Simulation summary

Compound & System & Functional & Remark & Result \\
\hline
clean, OH-free siloxane surface of α-quartz SiO2(0001) & reaction ZrCp(NMe2)3 → Zr(C5H5)(NMe2)2* + NMe2* (dissociative adsorption), 1.44 nm² cell & r2SCAN+rVV10 & not checked against measurements; another bond may react more easily; may be largely strain & relative energy of the product (non-interacting reactants taken as zero) 2.27 eV \\
amorphous InGaZnO4 slab bearing 6.9 OH per square nanometer of surface & band of the Hf-O stretch of OH bonded to Ga and Hf (one mode per cell) at the reacting site after the step O-HfCl3* + H2O → O-HfCl2(OH)* + HCl (earlier: HfCl4 binds at O-H and loses Cl as HCl), 1.2 nm² cell & PBEsol & not checked against measurements; one small patch, and a learned potential made the glass; other bonds also changed, which the equation doesn't show; the product may have lower forms & IR intensity per cell from the dynamic dipole normal to the surface 4.3 km/mol \\
the second intermediate in the aqueous cleavage of the Si-O bond of Si(OH)2F-OSiH3 (a cluster model of SiO2) by water & 1 further explicit water, in pure water, associative path; at this point: adduct & ωB97M-V/SMD//B3LYP-D4 & a structure keeps a stray imaginary mode & Si(central)–O(leaving) Wiberg index 0.36; charge of the central Si in Knizia's intrinsic atomic orbital scheme 1.93 e; charge of the departing O atom in the intrinsic atomic orbital basis -0.84 e \\
the aqueous cleavage of the Si-Si bond of SiH(OH)-Si on an edge of a ten-atom cage cut from silicon and capped with H, as on a (100) face (a cluster model of silicon) by acid hydrolysis with H3O⁺ & 3 further explicit waters, etchant at 1 mol/L, direct path with no adduct & ωB97M-V/SMD//B3LYP-D4 & this method missed its lab check; probably too high, as the hydronium must stay beside the bond & gas-phase electronic energy term in the Gibbs free energy barrier ΔG‡ at 25 °C 203.8 kJ mol⁻¹; continuum solvation correction ΔΔG_solv to the free-energy barrier at 25 °C -144.7 kJ mol⁻¹; ΔZPE‡ at 25 °C 11.9 kJ mol⁻¹; thermal enthalpy part of the Gibbs energy barrier at 25 °C -7.0 kJ mol⁻¹; −TΔS‡ at 25 °C 68.4 kJ mol⁻¹ \\